DFT results

| Crystal | Symmetry | Case | Method | Remark | Result | lab value |
|---|---|---|---|---|---|---|
| WO3 | Cmcm | - | GGA-PBE | - | maximum distance from O to its first-shell neighbors 1.911 Å | - |
| zincblende SiSn | - | - | revTPSS | doubtful: it includes the strain energy of another functional's geometry | E_f 0.16 eV/atom | - |
| Al3GaInP5 | Imm2 | -2.4% biaxial strain in the (010) plane | PET-OMat-S (machine-learned potential) | - | E_strained − E_unstrained 12.57 meV/atom; direction-averaged in-plane stress σip (positive for tension) -3.884 GPa | - |
| cubic perovskite KGeI3 | - | - | PET-OMat-S (machine-learned potential) | - | average volume per atom 42.3 A^3/atom | - |
| MoWS3Te | P3m1 | -1.5% biaxial strain in the (0001) plane | HSE06 | - | calculated minimum direct band gap 1.394 eV | - |
| CaF2-type CoSi2 | - | at 12 GPa | GGA-PBE | - | cell length a 5.256 Å; crystal density 5.266 g cm⁻³; mean distance to the closest neighbouring atom 2.276 Å; shortest Si nearest-neighbour distance 2.276 Å; maximum distance from Si to its first-shell neighbors 2.276 Å; (V − V0)/V0 -5.697 % | CoSi2 (Fm-3m) at ambient pressure: density 4.9 g/cm³ (300 K); CoSi2 (fluorite, Fm-3m) at ambient pressure: a = 5.36 Å (298 K) |
| TiHfSi4 | F222 | - | GGA-PBE | - | DOS within ~0.2 eV of EF 0.343 states/eV per atom | - |
| TaLaO4 | P21/c | - | AM05 | doubtful | me* 0.63 m_e | - |